{"formula": "a-In–Ga–Zn–O with cation ratio In:Ga:Zn = 3:2:1", "case": "O atom (bonded to 1 In and 2 Ga; 3.61 Å from the defect) at interstitial H (charge +1; as a hydroxyl; nearest metals Zn at 2.4 Å, Ga at 2.5 Å, In at 2.6 Å, In at 2.9 Å and Ga at 3.0 Å)", "xc": "r²SCAN", "remark": "not checked against measurements; a learned potential made the glass; without the cell's charged background, about 0.2 eV higher per unit of positive charge; with the core hole its sign may differ", "ΔEB(O 1s, initial state) with respect to the pristine-film O average [eV]": 0.11, "initial-state oxygen 1s core-electron binding energy minus that of the same atom without the defect [eV]": 0.26}
{"formula": "bixbyite In₂O₃", "sg": "Ia-3", "case": "C substituting for O complexed with Ge substituting for In, charge +3, C1 symmetry, local vibrational mode: the 4th highest of 4", "xc": "r²SCAN", "remark": "its lab check passed, but had no case like this", "ω_harm [cm^-1]": 670, "vibrational frequency in the harmonic approximation with the defect's C labelled as ¹³C rather than ¹²C [cm^-1]": 657}
{"formula": "methylated amorphous SiO₂ as a model for SiOCH, with 2.8 Si–CH₃ nm⁻² and 1.4 OH nm⁻²", "case": "pentanenitrile adsorbed, 1.45 nm² periodic slab model", "xc": "ωB97M-V//r2SCAN+rVV10", "remark": "not checked against measurements; one patch of a glass that a learned potential made; the slab may have a lower form", "ΔE_ads for the molecularly adsorbed state (negative = stable) [eV]": -0.95}
{"formula": "gas-phase abstraction reaction of H atoms with ReF₆ to give ReF₅ and HF", "xc": "ωB97X-D3(BJ)", "R_Re–F (reacting bond in reactant 1) [Å]": 1.82, "Re–F Mayer bond order in the first reactant (reacting bond)": 1.07, "Hirshfeld atomic charge on rhenium in reactant 1 [e]": 0.92}